Simulation summary

Task: estimate the HSE06 result for a Ga dangling bond (backed by three N) with added H near the interface of Si3N4 on the polar faces of Al0.25Ga0.75N (0.6 Å into the Al0.25Ga0.75N from interface 1, the metal face, (0001), of Al0.25Ga0.75N against Si3N4) (remark: one site in one model; the defect moves or rebonds away from this site; a lower structure may be missing; not checked against measurements).
Answer: binding energy (positive if bound) relative to interstitial H 5.8 Å into the Al0.25Ga0.75N (Fermi level at the CBM of Al0.25Ga0.75N) 0.96 eV